First-principles data

- Zr12RhIn3 (P4/mmm, no. 123): r2SCAN meta-GGA interband part of Im ε(ω) at a photon energy of 3 eV 13, interband part of Im ε(ω) at a photon energy of 5 eV 7.5
- Mg3Ni20P6 (Fm-3m, no. 225): r2SCAN meta-GGA interband part of Im ε(ω) at a photon energy of 3 eV 12, interband part of Im ε(ω) at a photon energy of 5 eV 6.3
- Lu2Au (Pnma): r2SCAN meta-GGA interband part of Im ε(ω) at a photon energy of 0.5 eV 46, interband part of Im ε(ω) at a photon energy of 0.75 eV 31, interband part of Im ε(ω) at a photon energy of 1 eV 24, interband part of Im ε(ω) at a photon energy of 1.25 eV 27, interband part of Im ε(ω) at a photon energy of 1.5 eV 22, interband part of Im ε(ω) at a photon energy of 2 eV 19
- ZrNbCo (Fmmm, no. 69): r2SCAN meta-GGA interband part of Im ε(ω) at a photon energy of 0.5 eV 109, interband part of Im ε(ω) at a photon energy of 0.75 eV 72, interband part of Im ε(ω) at a photon energy of 1 eV 53, interband part of Im ε(ω) at a photon energy of 1.25 eV 46, interband part of Im ε(ω) at a photon energy of 1.5 eV 40, interband part of Im ε(ω) at a photon energy of 2 eV 28